We ran LDA on r2SCAN+rVV10 geometries on a Pca2_1 HfO2 (101) slab in vacuum (8 cation layers) (polar axis c, at -1.5% biaxial strain, bare, faces named by its polarization as cut) (remark: not checked against measurements) and found that its relative energy of the identically strained bulk counterpart (unstrained monoclinic P21/c bulk taken as zero) is 49.6 meV per cation.
When a Pca2_1 ZrO2 (001) slab in vacuum (6 cation layers) (polar axis c, at +3% biaxial strain, with 1 × (OH⁻ added on the positive face and H⁺ added on the negative face) per 28 Å² cell) is calculated with r2SCAN+rVV10 (remark: not checked against measurements), the relative energy of the identically strained bulk counterpart (unstrained monoclinic P21/c bulk taken as zero) is 111.5 meV per cation.
When a free-standing (100) film of 8 cation layers cut from tetragonal (P42/nmc) Hf0.5Zr0.5O2 (indexed on a 3.6 × 3.6 × 5.2 Å cell, Hf and Zr in alternate planes, at -3% biaxial strain, bare) is calculated with HSE06 on r2SCAN+rVV10 geometries (remark: not checked against measurements), the relative energy of the identically strained bulk counterpart (unstrained monoclinic P21/c bulk taken as zero) is 145.5 meV per cation.